PET-OMat-S (machine-learned potential) predicts that V6CuNi (Pm-3, no. 200) has a lowest Γ-point phonon frequency excluding acoustic modes (imaginary reported as negative) of 152.2 cm^-1. DFT (PBEsol) gives Mo2RhPt (Pmmm, no. 47) a ΔEf of -0.27 eV/atom. PET-OMat-S (machine-learned potential) predicts that γ′-Ni4N (remark: without LO-TO splitting) has a maximum zone-center phonon frequency (no LO-TO splitting) of 552 cm^-1. EAM (force field) gives Ti2ZrAl5 (I4/mmm, no. 139) a bulk modulus B of 75 GPa. DFT (PBEsol) gives Li6AsO5I (F-43m, no. 216) a ΔEf of -1.85 eV/atom. EV93 gives Sr2Au2SSeF2 (P4mm) a directional harmonic mean hole mass ⟨1/mh*⟩⁻¹ of 0.800 m0. OFR2 gives TiRuCuSn (I-4m2, no. 119) an average volume per atom of 15.1 Å^3/atom. DFT (PBEsol) predicts that hexagonal SrAl2O4 (P6322, no. 182) has a ΔEf of -3.04 eV/atom. Experiment gives SrAl2O4 (P21) a formation enthalpy of -2340.5 kJ/mol (298 K). r2SCAN+D3(BJ) predicts that Pt5Zn3 (R-3m, no. 166) has a ΔEf of -0.43 eV/atom. HSE06 hybrid DFT predicts that ordered Cs0.5Rb0.5AuO2 (Amm2, no. 38) (at 1 GPa) has a lowest Γ-point phonon frequency excluding acoustic modes (imaginary reported as negative) of 52.91 cm^-1. N12 predicts that TiTa4Mo (P-1, no. 2) has an average volume per atom of 17.0 Å^3/atom. SevenNet-0 (machine-learned potential) gives hexagonal close-packed Ni a lowest Γ-point phonon frequency excluding acoustic modes (imaginary reported as negative) of 140.8 cm^-1.